The reaction Hf(HCOO)2* + 2 F* → Hf vacancy + HfF2(HCOO)2(g) at a top Hf atom (originally bonded to 6 F; already out on the surface, 6.3 Å from its lattice site) on fluorinated monoclinic HfO2(-111), with 18.3 F per nm² (in a rebuilt form of the surface, 1.31 nm² cell) was studied in r2SCAN+rVV10 (remark: not checked against measurements; includes a rearrangement of the surface; the surface has many rebuilt forms, and lower ones may exist; the surface is metastable, as it has a lower form), where its desorption energy (E_des) of the etch product equals 3.76 eV.

Within r²SCAN, a Sn_Hf-Zr_Hf pair in monoclinic hafnium dioxide (#14) (charge state 0) (remark: such values missed their lab check) is found to have an initial-state O 1s core-level binding energy shift relative to the pristine crystal for an atom 3.0 Å from the defect center (higher value of 2 inequivalent site types at that distance) of 0.01 eV, an O 1s binding energy shift relative to defect-free bulk in the initial-state approximation (single atom 3.2 Å from the defect centre) of 0.08 eV, an O 1s binding energy shift relative to defect-free bulk in the initial-state approximation (single atom 3.6 Å from the defect centre) of 0.22 eV, an O 1s binding energy shift relative to defect-free bulk in the initial-state approximation (single atom 3.8 Å from the defect centre) of 0.02 eV, an O 1s binding energy shift relative to defect-free bulk in the initial-state approximation (single atom 4.0 Å from the defect centre) of 0.13 eV and an O 1s binding energy shift relative to defect-free bulk in the initial-state approximation (single atom 4.1 Å from the defect centre) of 0.01 eV.